First-principles data

GeInZr4 (P4/mcc) | r2SCAN | volume per atom: 21 Å³/atom
Cs4H6Pt (Im-3m) | r2SCAN+rVV10 | net spin magnetic moment including spin–orbit interaction: 1.41 μB per formula unit